DFT results

| crystal | space group | theory | result |
|---|---|---|---|
| PbTeTh | P4/nmm | PBEsol with the coupling to phonons | Sommerfeld coefficient 2.27 mJ/(mol K²) |
| Lu3TlN | Pm-3m | r2SCAN | ρ_ph(300 K) along the best-conducting direction (r2SCAN) 24.27 μΩ-cm; maximum-to-minimum directional resistivity ratio from the r²SCAN functional 1; phonon contribution to the resistivity at 77 K (Ziman formula, r2SCAN meta-GGA) 3.99 μΩ-cm; r2SCAN phonon-limited TCR at 300 K 0.38 % per K; electron momentum relaxation time at 300 K (Drude model) 17.9 fs; ħω_p (r²SCAN) 3.36 eV |